Relaxed structures from a DFT study of the reaction CH3* → CH2* + H* (decomposition of an adsorbed fragment; the group's H moves to a surface Ge atom that is three or more bonds from its site) at the two atoms of one dimer (Ge-CH3 and Ge-H) on otherwise clean Ge(001)-2×1

They can include metastable forms and reference structures, such as a clean host or a free molecule. Learned potentials proposed many of the starting structures, and made any amorphous part.

A slab (CGe112H38), relaxed in r2SCAN+rVV10 with the first 64 atoms held:
151
Lattice="16.001 0 0 0 16.001 0 0 0 25" pbc="T T F"
H 2 0.829 6
H 6 0.829 6
H 10.001 0.829 6
H 14.001 0.829 6
H 2 3.171 6
H 6 3.171 6
H 10.001 3.171 6
H 14.001 3.171 6
H 2 4.829 6
H 6 4.829 6
H 10.001 4.829 6
H 14.001 4.829 6
H 2 7.171 6
H 6 7.171 6
H 10.001 7.171 6
H 14.001 7.171 6
H 2 8.83 6
H 6 8.83 6
H 10.001 8.83 6
H 14.001 8.83 6
H 2 11.172 6
H 6 11.172 6
H 10.001 11.172 6
H 14.001 11.172 6
H 2 12.83 6
H 6 12.83 6
H 10.001 12.83 6
H 14.001 12.83 6
H 2 15.172 6
H 6 15.172 6
H 10.001 15.172 6
H 14.001 15.172 6
Ge 2 2 7
Ge 6 2 7
Ge 10.001 2 7
Ge 14.001 2 7
Ge 2 6 7
Ge 6 6 7
Ge 10.001 6 7
Ge 14.001 6 7
Ge 2 10.001 7
Ge 6 10.001 7
Ge 10.001 10.001 7
Ge 14.001 10.001 7
Ge 2 14.001 7
Ge 6 14.001 7
Ge 10.001 14.001 7
Ge 14.001 14.001 7
Ge 0 2 8.414
Ge 4 2 8.414
Ge 8.001 2 8.414
Ge 12.001 2 8.414
Ge 0 6 8.414
Ge 4 6 8.414
Ge 8.001 6 8.414
Ge 12.001 6 8.414
Ge 0 10.001 8.414
Ge 4 10.001 8.414
Ge 8.001 10.001 8.414
Ge 12.001 10.001 8.414
Ge 0 14.001 8.414
Ge 4 14.001 8.414
Ge 8.001 14.001 8.414
Ge 12.001 14.001 8.414
Ge 4.035 0.004 9.842
Ge 7.953 0 9.836
Ge 4.07 4.004 9.837
Ge 7.979 4.006 9.828
Ge 12.02 4.012 9.844
Ge 15.996 3.992 9.812
Ge 3.979 8.002 9.789
Ge 7.933 8 9.816
Ge 12.04 8.006 9.799
Ge 15.95 8.002 9.814
Ge 4.049 12 9.819
Ge 7.994 11.998 9.834
Ge 12.052 11.994 9.829
Ge 15.972 11.996 9.829
Ge 12.013 15.998 9.836
Ge 15.956 15.993 9.818
Ge 2.03 4.001 11.145
Ge 1.965 7.999 11.144
Ge 10 8.025 11.087
Ge 2.016 11.998 11.141
Ge 1.98 -0.002 11.153
Ge 9.974 0.021 11.185
Ge 9.981 4.07 11.202
Ge 10.036 11.992 11.178
Ge 14.031 3.963 11.289
Ge 5.917 8.018 11.26
Ge 13.991 7.992 11.309
Ge 6.021 12.013 11.314
Ge 14.012 11.959 11.342
Ge 13.991 15.951 11.316
Ge 6.005 0.03 11.367
Ge 6.047 4.034 11.36
Ge 2.03 2.003 12.539
Ge 2.045 5.994 12.515
Ge 2.018 10.006 12.513
Ge 2.003 13.995 12.536
Ge 9.997 2.042 12.553
Ge 9.973 6.119 12.57
Ge 10.027 9.964 12.555
Ge 9.984 13.999 12.568
Ge 14.06 1.955 12.744
Ge 14.028 5.961 12.715
Ge 5.941 9.992 12.732
Ge 5.976 6.083 12.781
Ge 13.933 9.954 12.82
Ge 6.004 13.996 12.793
Ge 13.996 13.955 12.803
Ge 6.056 2.042 12.852
Ge 11.97 1.909 14.038
Ge 11.945 5.935 14.008
Ge 8.038 6.704 14.021
Ge 8.018 9.52 13.991
Ge 0.113 1.84 14.133
Ge 3.938 2.139 14.146
Ge 3.892 5.926 14.119
Ge 0.104 6.013 14.061
Ge 0.076 9.954 14.068
Ge 3.874 10.085 14.102
Ge 3.919 13.868 14.129
Ge 8.082 13.981 14.15
Ge 0.09 14.119 14.134
Ge 8.174 2.002 14.206
Ge 11.844 9.901 14.211
Ge 11.914 13.721 14.156
Ge 3.032 0.001 14.919
Ge 1.054 3.942 14.933
Ge 8.958 11.687 14.878
Ge 1.043 12.022 14.934
Ge 10.998 15.837 14.922
Ge 11.396 3.909 15.292
Ge 0.828 7.989 15.329
Ge 3.322 8.005 15.292
Ge 8.936 4.142 15.391
Ge 11.667 7.787 15.532
Ge 3.435 4.033 15.735
Ge 11.322 11.83 15.736
Ge 3.428 11.972 15.723
Ge 0.637 15.981 15.746
Ge 8.629 15.949 15.757
Ge 8.354 6.329 16.476
H 12.889 7.823 16.478
H 12.023 4.008 16.696
C 10.07 7.447 16.681
H 0.236 7.978 16.747
H 3.787 8.015 16.76
H 9.612 8.428 16.864
H 10.505 7.133 17.637

A slab (CGe112H36), relaxed in r2SCAN+rVV10 with the first 64 atoms held:
149
Lattice="16.001 0 0 0 16.001 0 0 0 25" pbc="T T F"
H 2 0.829 6
H 6 0.829 6
H 10.001 0.829 6
H 14.001 0.829 6
H 2 3.171 6
H 6 3.171 6
H 10.001 3.171 6
H 14.001 3.171 6
H 2 4.829 6
H 6 4.829 6
H 10.001 4.829 6
H 14.001 4.829 6
H 2 7.171 6
H 6 7.171 6
H 10.001 7.171 6
H 14.001 7.171 6
H 2 8.83 6
H 6 8.83 6
H 10.001 8.83 6
H 14.001 8.83 6
H 2 11.172 6
H 6 11.172 6
H 10.001 11.172 6
H 14.001 11.172 6
H 2 12.83 6
H 6 12.83 6
H 10.001 12.83 6
H 14.001 12.83 6
H 2 15.172 6
H 6 15.172 6
H 10.001 15.172 6
H 14.001 15.172 6
Ge 2 2 7
Ge 6 2 7
Ge 10.001 2 7
Ge 14.001 2 7
Ge 2 6 7
Ge 6 6 7
Ge 10.001 6 7
Ge 14.001 6 7
Ge 2 10.001 7
Ge 6 10.001 7
Ge 10.001 10.001 7
Ge 14.001 10.001 7
Ge 2 14.001 7
Ge 6 14.001 7
Ge 10.001 14.001 7
Ge 14.001 14.001 7
Ge 0 2 8.414
Ge 4 2 8.414
Ge 8.001 2 8.414
Ge 12.001 2 8.414
Ge 0 6 8.414
Ge 4 6 8.414
Ge 8.001 6 8.414
Ge 12.001 6 8.414
Ge 0 10.001 8.414
Ge 4 10.001 8.414
Ge 8.001 10.001 8.414
Ge 12.001 10.001 8.414
Ge 0 14.001 8.414
Ge 4 14.001 8.414
Ge 8.001 14.001 8.414
Ge 12.001 14.001 8.414
Ge 4.038 0.003 9.84
Ge 7.955 0.001 9.837
Ge 4.072 4.005 9.841
Ge 7.98 4.006 9.83
Ge 12.016 4.012 9.848
Ge 15.997 3.993 9.813
Ge 3.973 8.003 9.787
Ge 7.93 8 9.815
Ge 12.036 8.006 9.799
Ge 15.946 8.001 9.816
Ge 4.047 11.999 9.818
Ge 7.995 11.999 9.833
Ge 12.055 11.995 9.826
Ge 15.975 11.995 9.829
Ge 12.012 15.998 9.837
Ge 15.958 15.991 9.815
Ge 1.983 -0.001 11.148
Ge 2.029 4.004 11.15
Ge 1.961 8 11.148
Ge 9.997 8.025 11.089
Ge 2.016 11.996 11.146
Ge 9.976 0.027 11.191
Ge 9.977 4.079 11.214
Ge 10.039 11.997 11.173
Ge 14.029 3.961 11.288
Ge 5.911 8.02 11.254
Ge 13.986 7.988 11.31
Ge 6.02 12.018 11.307
Ge 14.014 11.956 11.338
Ge 13.993 15.944 11.309
Ge 6.005 0.03 11.367
Ge 6.053 4.035 11.365
Ge 2.028 2 12.536
Ge 2.055 6.002 12.527
Ge 2.026 9.999 12.527
Ge 10.029 9.971 12.548
Ge 2.002 13.998 12.533
Ge 9.975 2.055 12.571
Ge 9.96 6.126 12.587
Ge 9.986 14 12.568
Ge 14.07 1.947 12.731
Ge 14.022 5.956 12.719
Ge 5.941 9.998 12.719
Ge 5.985 6.093 12.779
Ge 13.93 9.952 12.815
Ge 13.999 13.95 12.798
Ge 6.003 13.995 12.791
Ge 6.056 2.038 12.856
Ge 11.985 1.884 14.023
Ge 11.95 5.915 14.031
Ge 8.029 6.749 14.033
Ge 8.012 9.512 13.973
Ge 0.114 1.834 14.129
Ge 3.935 2.137 14.141
Ge 3.909 5.92 14.124
Ge 0.092 6.02 14.068
Ge 0.062 9.942 14.078
Ge 3.889 10.091 14.107
Ge 3.918 13.866 14.126
Ge 8.083 13.96 14.145
Ge 0.09 14.117 14.129
Ge 8.157 1.97 14.233
Ge 11.844 9.895 14.202
Ge 11.92 13.7 14.153
Ge 3.03 -0.001 14.915
Ge 1.046 3.943 14.92
Ge 8.955 11.666 14.875
Ge 1.035 12.015 14.922
Ge 11.002 15.813 14.903
Ge 11.382 3.875 15.288
Ge 3.353 8.005 15.292
Ge 8.948 4.133 15.367
Ge 0.832 7.987 15.356
Ge 11.659 7.788 15.53
Ge 3.426 4.027 15.732
Ge 11.322 11.814 15.735
Ge 3.419 11.975 15.722
Ge 0.635 15.977 15.744
Ge 8.633 15.916 15.757
Ge 8.355 6.314 16.469
H 12.874 7.836 16.484
C 10.05 7.466 16.665
H 3.823 8.017 16.758
H 9.576 8.445 16.812
H 10.473 7.184 17.635

A slab (CGe112H36), relaxed in r2SCAN+rVV10 with the first 64 atoms held:
149
Lattice="16.001 0 0 0 16.001 0 0 0 25" pbc="T T F"
H 2 0.829 6
H 6 0.829 6
H 10.001 0.829 6
H 14.001 0.829 6
H 2 3.171 6
H 6 3.171 6
H 10.001 3.171 6
H 14.001 3.171 6
H 2 4.829 6
H 6 4.829 6
H 10.001 4.829 6
H 14.001 4.829 6
H 2 7.171 6
H 6 7.171 6
H 10.001 7.171 6
H 14.001 7.171 6
H 2 8.83 6
H 6 8.83 6
H 10.001 8.83 6
H 14.001 8.83 6
H 2 11.172 6
H 6 11.172 6
H 10.001 11.172 6
H 14.001 11.172 6
H 2 12.83 6
H 6 12.83 6
H 10.001 12.83 6
H 14.001 12.83 6
H 2 15.172 6
H 6 15.172 6
H 10.001 15.172 6
H 14.001 15.172 6
Ge 2 2 7
Ge 6 2 7
Ge 10.001 2 7
Ge 14.001 2 7
Ge 2 6 7
Ge 6 6 7
Ge 10.001 6 7
Ge 14.001 6 7
Ge 2 10.001 7
Ge 6 10.001 7
Ge 10.001 10.001 7
Ge 14.001 10.001 7
Ge 2 14.001 7
Ge 6 14.001 7
Ge 10.001 14.001 7
Ge 14.001 14.001 7
Ge 0 2 8.414
Ge 4 2 8.414
Ge 8.001 2 8.414
Ge 12.001 2 8.414
Ge 0 6 8.414
Ge 4 6 8.414
Ge 8.001 6 8.414
Ge 12.001 6 8.414
Ge 0 10.001 8.414
Ge 4 10.001 8.414
Ge 8.001 10.001 8.414
Ge 12.001 10.001 8.414
Ge 0 14.001 8.414
Ge 4 14.001 8.414
Ge 8.001 14.001 8.414
Ge 12.001 14.001 8.414
Ge 7.946 0 9.83
Ge 12.014 0.003 9.827
Ge 15.936 0 9.825
Ge 4.05 3.995 9.813
Ge 7.992 4.002 9.824
Ge 12.053 4.005 9.831
Ge 15.987 3.997 9.817
Ge 4.012 8 9.822
Ge 7.956 8.002 9.818
Ge 12.033 8 9.818
Ge 15.941 8.001 9.821
Ge 4.055 12.006 9.816
Ge 7.996 12 9.83
Ge 12.047 11.993 9.837
Ge 15.987 12.004 9.82
Ge 4.021 15.999 9.832
Ge 2.027 3.997 11.141
Ge 1.97 8.002 11.145
Ge 9.99 8.022 11.136
Ge 2.03 12.006 11.142
Ge 1.968 15.998 11.143
Ge 10.02 4.02 11.173
Ge 10.018 11.997 11.192
Ge 9.976 15.993 11.159
Ge 6.018 3.971 11.3
Ge 14.033 3.988 11.317
Ge 5.985 8.008 11.308
Ge 13.982 8.007 11.333
Ge 6.019 12.031 11.306
Ge 14.032 12.012 11.316
Ge 5.982 15.985 11.342
Ge 13.969 15.994 11.333
Ge 2 1.999 12.53
Ge 10.013 2.007 12.543
Ge 1.998 5.998 12.528
Ge 10.077 6.055 12.54
Ge 1.997 10.005 12.531
Ge 1.999 14.001 12.54
Ge 10.068 9.963 12.572
Ge 9.978 14.01 12.562
Ge 5.948 5.98 12.723
Ge 5.97 10.024 12.738
Ge 5.999 1.993 12.793
Ge 14.002 1.996 12.79
Ge 14.014 5.98 12.762
Ge 13.994 10.025 12.774
Ge 6.032 13.995 12.823
Ge 13.979 13.998 12.796
Ge 8.04 5.91 14.031
Ge 8.058 10.147 14.047
Ge 8.085 1.807 14.138
Ge 0.088 1.865 14.127
Ge 3.909 2.121 14.126
Ge 11.918 2.095 14.141
Ge 3.907 5.862 14.125
Ge 11.948 5.916 14.115
Ge 0.085 6.124 14.117
Ge 0.078 9.877 14.113
Ge 3.913 10.142 14.122
Ge 11.937 10.133 14.139
Ge 11.902 13.826 14.146
Ge 3.922 13.865 14.127
Ge 0.075 14.127 14.123
Ge 8.133 14.051 14.156
Ge 9.089 3.878 14.938
Ge 0.986 3.995 14.911
Ge 3.023 8.005 14.897
Ge 0.98 12.001 14.913
Ge 3.012 15.989 14.914
Ge 11.004 15.96 14.917
Ge 8.565 8.022 15.056
Ge 11.84 8.015 15.362
Ge 8.875 12.045 15.39
Ge 3.379 3.992 15.742
Ge 11.461 4.017 15.713
Ge 0.627 8.002 15.722
Ge 3.374 12.004 15.744
Ge 0.622 15.994 15.738
Ge 8.619 15.95 15.739
Ge 11.42 11.976 15.793
C 10.043 8.002 16.29
H 12.861 7.985 16.523
H 8.119 11.961 16.736
H 10.017 7.104 16.911
H 10.011 8.897 16.918

A slab (CGe112H36), relaxed in r2SCAN+rVV10 with the first 64 atoms held:
149
Lattice="16.001 0 0 0 16.001 0 0 0 25" pbc="T T F"
H 2 0.829 6
H 6 0.829 6
H 10.001 0.829 6
H 14.001 0.829 6
H 2 3.171 6
H 6 3.171 6
H 10.001 3.171 6
H 14.001 3.171 6
H 2 4.829 6
H 6 4.829 6
H 10.001 4.829 6
H 14.001 4.829 6
H 2 7.171 6
H 6 7.171 6
H 10.001 7.171 6
H 14.001 7.171 6
H 2 8.83 6
H 6 8.83 6
H 10.001 8.83 6
H 14.001 8.83 6
H 2 11.172 6
H 6 11.172 6
H 10.001 11.172 6
H 14.001 11.172 6
H 2 12.83 6
H 6 12.83 6
H 10.001 12.83 6
H 14.001 12.83 6
H 2 15.172 6
H 6 15.172 6
H 10.001 15.172 6
H 14.001 15.172 6
Ge 2 2 7
Ge 6 2 7
Ge 10.001 2 7
Ge 14.001 2 7
Ge 2 6 7
Ge 6 6 7
Ge 10.001 6 7
Ge 14.001 6 7
Ge 2 10.001 7
Ge 6 10.001 7
Ge 10.001 10.001 7
Ge 14.001 10.001 7
Ge 2 14.001 7
Ge 6 14.001 7
Ge 10.001 14.001 7
Ge 14.001 14.001 7
Ge 0 2 8.414
Ge 4 2 8.414
Ge 8.001 2 8.414
Ge 12.001 2 8.414
Ge 0 6 8.414
Ge 4 6 8.414
Ge 8.001 6 8.414
Ge 12.001 6 8.414
Ge 0 10.001 8.414
Ge 4 10.001 8.414
Ge 8.001 10.001 8.414
Ge 12.001 10.001 8.414
Ge 0 14.001 8.414
Ge 4 14.001 8.414
Ge 8.001 14.001 8.414
Ge 12.001 14.001 8.414
Ge 4.02 0 9.819
Ge 7.946 0.001 9.817
Ge 12.043 0.009 9.802
Ge 15.958 0.003 9.815
Ge 4.068 3.997 9.822
Ge 7.996 3.995 9.825
Ge 12.066 3.996 9.823
Ge 15.99 4.001 9.826
Ge 4.003 7.996 9.822
Ge 7.948 8.003 9.83
Ge 11.981 8.014 9.846
Ge 15.926 8 9.823
Ge 4.059 11.997 9.825
Ge 7.981 12.001 9.821
Ge 12.041 11.992 9.832
Ge 15.98 12 9.825
Ge 1.981 -0.001 11.144
Ge 10.002 0.044 11.099
Ge 2.039 4.002 11.143
Ge 10.04 4.026 11.15
Ge 1.956 7.993 11.142
Ge 2.025 11.997 11.143
Ge 9.943 8.062 11.214
Ge 10.005 11.987 11.163
Ge 13.995 0.018 11.308
Ge 6.036 3.988 11.323
Ge 14.033 4.016 11.33
Ge 5.965 7.97 11.31
Ge 13.959 7.992 11.329
Ge 6.029 11.97 11.33
Ge 14.015 11.986 11.326
Ge 5.977 15.994 11.32
Ge 10.032 14.047 12.435
Ge 2.011 2 12.528
Ge 10.009 2.008 12.538
Ge 2.007 5.998 12.542
Ge 10.05 6.016 12.525
Ge 1.98 9.996 12.528
Ge 2.013 13.998 12.532
Ge 9.918 10.065 12.66
Ge 14.051 14.014 12.742
Ge 6.009 1.987 12.789
Ge 14.023 2.008 12.78
Ge 6.025 5.977 12.786
Ge 13.981 6.002 12.809
Ge 5.982 9.949 12.777
Ge 13.983 9.99 12.798
Ge 5.986 13.986 12.766
Ge 11.945 14.042 14.018
Ge 8.141 14.209 13.968
Ge 8.092 1.836 14.139
Ge 0.103 1.875 14.123
Ge 3.922 2.122 14.125
Ge 11.947 2.183 14.128
Ge 3.935 5.857 14.128
Ge 11.888 5.948 14.128
Ge 8.136 6.041 14.086
Ge 0.08 6.129 14.126
Ge 0.072 9.856 14.134
Ge 11.873 9.934 14.115
Ge 3.897 10.105 14.108
Ge 3.92 13.859 14.137
Ge 0.103 14.131 14.127
Ge 7.972 9.66 14.236
Ge 11 0.098 14.935
Ge 9.038 3.942 14.882
Ge 0.995 4.007 14.913
Ge 3.014 7.976 14.915
Ge 0.977 11.987 14.91
Ge 3.022 15.994 14.914
Ge 8.907 12.28 15.171
Ge 11.362 12.034 15.3
Ge 11.185 7.937 15.383
Ge 0.629 0.003 15.741
Ge 3.386 3.991 15.741
Ge 11.41 4.046 15.713
Ge 0.624 7.987 15.747
Ge 3.37 11.975 15.73
Ge 8.603 15.966 15.744
Ge 8.642 7.792 15.795
C 7.7 10.979 15.809
H 6.666 11.322 15.828
H 11.906 7.971 16.749
H 7.978 10.423 16.7
H 11.782 12.119 16.778

A slab (CGe112H38), relaxed in r2SCAN+rVV10 with the first 64 atoms held:
151
Lattice="16.001 0 0 0 16.001 0 0 0 25" pbc="T T F"
H 2 0.829 6
H 6 0.829 6
H 10.001 0.829 6
H 14.001 0.829 6
H 2 3.171 6
H 6 3.171 6
H 10.001 3.171 6
H 14.001 3.171 6
H 2 4.829 6
H 6 4.829 6
H 10.001 4.829 6
H 14.001 4.829 6
H 2 7.171 6
H 6 7.171 6
H 10.001 7.171 6
H 14.001 7.171 6
H 2 8.83 6
H 6 8.83 6
H 10.001 8.83 6
H 14.001 8.83 6
H 2 11.172 6
H 6 11.172 6
H 10.001 11.172 6
H 14.001 11.172 6
H 2 12.83 6
H 6 12.83 6
H 10.001 12.83 6
H 14.001 12.83 6
H 2 15.172 6
H 6 15.172 6
H 10.001 15.172 6
H 14.001 15.172 6
Ge 2 2 7
Ge 6 2 7
Ge 10.001 2 7
Ge 14.001 2 7
Ge 2 6 7
Ge 6 6 7
Ge 10.001 6 7
Ge 14.001 6 7
Ge 2 10.001 7
Ge 6 10.001 7
Ge 10.001 10.001 7
Ge 14.001 10.001 7
Ge 2 14.001 7
Ge 6 14.001 7
Ge 10.001 14.001 7
Ge 14.001 14.001 7
Ge 0 2 8.414
Ge 4 2 8.414
Ge 8.001 2 8.414
Ge 12.001 2 8.414
Ge 0 6 8.414
Ge 4 6 8.414
Ge 8.001 6 8.414
Ge 12.001 6 8.414
Ge 0 10.001 8.414
Ge 4 10.001 8.414
Ge 8.001 10.001 8.414
Ge 12.001 10.001 8.414
Ge 0 14.001 8.414
Ge 4 14.001 8.414
Ge 8.001 14.001 8.414
Ge 12.001 14.001 8.414
Ge 4.019 0 9.828
Ge 7.942 -0.001 9.825
Ge 15.942 -0.001 9.822
Ge 4.057 3.997 9.819
Ge 7.987 4.001 9.824
Ge 12.039 4.003 9.828
Ge 15.987 3.999 9.823
Ge 4.015 8 9.826
Ge 7.948 8 9.821
Ge 12.025 8.002 9.818
Ge 15.94 8.001 9.823
Ge 4.056 12.004 9.817
Ge 7.995 12.002 9.827
Ge 12.053 12 9.829
Ge 15.985 12.003 9.824
Ge 12.016 15.997 9.822
Ge 1.971 0.002 11.144
Ge 9.976 0.004 11.145
Ge 2.03 4.001 11.146
Ge 1.969 8.001 11.145
Ge 9.985 7.998 11.134
Ge 2.03 12.003 11.143
Ge 10.014 4.028 11.169
Ge 10.028 11.977 11.174
Ge 5.978 0.007 11.337
Ge 6.022 3.986 11.316
Ge 14.021 3.999 11.311
Ge 5.98 7.995 11.323
Ge 13.978 8.006 11.33
Ge 6.024 12.014 11.31
Ge 14.027 12 11.325
Ge 13.974 15.994 11.323
Ge 2 2.001 12.535
Ge 9.964 2.002 12.513
Ge 1.998 6.001 12.537
Ge 10.003 6.039 12.542
Ge 1.998 10.003 12.533
Ge 10.04 9.965 12.546
Ge 2.001 14.003 12.534
Ge 10.007 14.001 12.542
Ge 6.016 2.001 12.806
Ge 14.016 1.999 12.77
Ge 5.991 5.984 12.767
Ge 14.006 5.986 12.77
Ge 5.979 10.017 12.756
Ge 13.99 10.014 12.791
Ge 5.996 14.001 12.79
Ge 14.006 13.998 12.792
Ge 0.087 1.867 14.133
Ge 8.123 1.909 14.121
Ge 11.903 2.022 14.062
Ge 3.916 2.129 14.126
Ge 3.917 5.864 14.126
Ge 8.091 5.994 14.061
Ge 11.909 6.008 14.068
Ge 0.08 6.125 14.126
Ge 0.08 9.869 14.121
Ge 8.075 9.984 14.055
Ge 3.912 10.131 14.124
Ge 11.905 10.078 14.125
Ge 3.912 13.871 14.131
Ge 11.923 13.859 14.144
Ge 0.09 14.125 14.13
Ge 8.081 14.152 14.139
Ge 3.014 0.001 14.916
Ge 0.984 3.999 14.916
Ge 3.02 7.995 14.907
Ge 0.986 11.993 14.914
Ge 9.037 12.055 14.932
Ge 10.96 15.952 14.942
Ge 8.717 3.976 15.309
Ge 11.212 4.011 15.32
Ge 11.724 8.021 15.436
Ge 8.318 7.99 15.451
Ge 8.576 0.03 15.742
Ge 3.375 3.997 15.742
Ge 0.624 8 15.735
Ge 3.378 11.998 15.743
Ge 11.417 11.969 15.728
Ge 0.622 15.996 15.745
C 10.021 7.999 16.442
H 7.176 8.02 16.486
H 12.856 7.994 16.485
H 8.224 4.017 16.767
H 11.761 3.987 16.758
H 10.023 7.113 17.084
H 10.017 8.877 17.093

A slab (CGe112H36), relaxed in r2SCAN+rVV10 with the first 64 atoms held:
149
Lattice="16.001 0 0 0 16.001 0 0 0 25" pbc="T T F"
H 2 0.829 6
H 6 0.829 6
H 10.001 0.829 6
H 14.001 0.829 6
H 2 3.171 6
H 6 3.171 6
H 10.001 3.171 6
H 14.001 3.171 6
H 2 4.829 6
H 6 4.829 6
H 10.001 4.829 6
H 14.001 4.829 6
H 2 7.171 6
H 6 7.171 6
H 10.001 7.171 6
H 14.001 7.171 6
H 2 8.83 6
H 6 8.83 6
H 10.001 8.83 6
H 14.001 8.83 6
H 2 11.172 6
H 6 11.172 6
H 10.001 11.172 6
H 14.001 11.172 6
H 2 12.83 6
H 6 12.83 6
H 10.001 12.83 6
H 14.001 12.83 6
H 2 15.172 6
H 6 15.172 6
H 10.001 15.172 6
H 14.001 15.172 6
Ge 2 2 7
Ge 6 2 7
Ge 10.001 2 7
Ge 14.001 2 7
Ge 2 6 7
Ge 6 6 7
Ge 10.001 6 7
Ge 14.001 6 7
Ge 2 10.001 7
Ge 6 10.001 7
Ge 10.001 10.001 7
Ge 14.001 10.001 7
Ge 2 14.001 7
Ge 6 14.001 7
Ge 10.001 14.001 7
Ge 14.001 14.001 7
Ge 0 2 8.414
Ge 4 2 8.414
Ge 8.001 2 8.414
Ge 12.001 2 8.414
Ge 0 6 8.414
Ge 4 6 8.414
Ge 8.001 6 8.414
Ge 12.001 6 8.414
Ge 0 10.001 8.414
Ge 4 10.001 8.414
Ge 8.001 10.001 8.414
Ge 12.001 10.001 8.414
Ge 0 14.001 8.414
Ge 4 14.001 8.414
Ge 8.001 14.001 8.414
Ge 12.001 14.001 8.414
Ge 4.025 0.001 9.833
Ge 7.945 0 9.831
Ge 15.94 -0.001 9.822
Ge 4.055 3.994 9.814
Ge 7.986 4.003 9.83
Ge 12.038 4.01 9.835
Ge 15.988 3.997 9.821
Ge 4.017 7.999 9.824
Ge 7.953 8 9.82
Ge 12.028 8 9.819
Ge 15.943 8.001 9.819
Ge 4.049 12.006 9.812
Ge 7.991 12 9.824
Ge 12.053 11.997 9.83
Ge 15.985 12.004 9.82
Ge 12.01 15.998 9.828
Ge 1.97 0.002 11.142
Ge 2.031 3.996 11.143
Ge 1.971 7.998 11.143
Ge 9.986 7.99 11.14
Ge 2.026 12.004 11.141
Ge 9.973 0.019 11.162
Ge 10.01 4.02 11.19
Ge 10.023 11.991 11.171
Ge 5.985 0.02 11.348
Ge 6.012 3.966 11.311
Ge 14.025 3.989 11.308
Ge 5.986 7.984 11.317
Ge 13.982 7.999 11.327
Ge 6.015 12.026 11.299
Ge 14.03 12.01 11.321
Ge 13.973 15.998 11.323
Ge 2.004 1.998 12.537
Ge 1.998 5.998 12.532
Ge 1.998 10.002 12.526
Ge 10.069 9.961 12.539
Ge 1.999 14.002 12.532
Ge 10.004 14.003 12.548
Ge 9.956 2.011 12.553
Ge 10.027 6.052 12.584
Ge 5.987 5.966 12.749
Ge 5.949 10.02 12.722
Ge 6.055 2.005 12.838
Ge 14.003 1.995 12.777
Ge 14.013 5.977 12.759
Ge 14.011 10.018 12.771
Ge 5.994 14.004 12.789
Ge 14.001 14.003 12.792
Ge 8.035 10.062 14.032
Ge 0.083 1.867 14.126
Ge 3.93 2.134 14.121
Ge 11.906 2.06 14.094
Ge 8.047 5.737 14.101
Ge 3.921 5.855 14.116
Ge 11.942 5.95 14.095
Ge 0.083 6.12 14.118
Ge 0.088 9.872 14.117
Ge 3.906 10.136 14.122
Ge 11.938 10.087 14.116
Ge 3.909 13.878 14.128
Ge 11.916 13.881 14.146
Ge 0.087 14.131 14.128
Ge 8.076 14.176 14.142
Ge 8.148 2.047 14.194
Ge 3.017 0.013 14.912
Ge 0.986 3.994 14.913
Ge 3.028 7.99 14.895
Ge 0.986 12 14.911
Ge 9.07 12.095 14.94
Ge 10.953 15.984 14.935
Ge 8.526 7.921 15.029
Ge 11.134 4.006 15.387
Ge 11.804 8.009 15.394
Ge 0.624 0 15.741
Ge 8.579 0.066 15.716
Ge 3.379 3.994 15.739
Ge 0.632 7.996 15.725
Ge 3.378 12.006 15.741
Ge 11.448 11.972 15.723
Ge 8.595 3.957 15.791
C 10.001 7.985 16.28
H 12.829 8.014 16.548
H 11.897 3.996 16.732
H 9.97 7.098 16.918
H 9.942 8.888 16.891
